First-principles data

- monoclinic scandium zirconium phosphide Sc5ZrP6 (space group C2/m), (010)-oriented surface, 11.1 Å film: r²SCAN surface energy 1.62 J/m2